Simulation summary

ordered Hf0.5Zr0.5O2 (Pc), W-C pair (W_{Hf}–C_{O}), polar orthorhombic phase, Hf and Zr in alternate (001) planes, charge -1, spin 1/2, on the O site with 1 Hf and 2 Zr at a mean 2.11 Å, about C1 symmetry, nucleus: W with 1 C at 1.79 Å and 5 O at 2.02 to 2.35 Å, part of the defect and with the most spin; DD-PBE0 on HSE06 geometries (remark: transition-metal guests' couplings missed their lab check; much of the isotropic part may be the PAW potential's error; the PAW potential made test molecules' isotropic parts too large; the orbital term is left out, and may be large; the isotropic part lacks core polarization); ¹⁸³W isotropic hyperfine coupling constant: -196 MHz